First-principles data

DFT (r2SCAN) run on L12 FePd3 finished: net magnetization = 1.1 μ_B/atom; vs experimental value: saturation moment per atom 1.09 μB (Cu3Au type, 0 K, ordered state)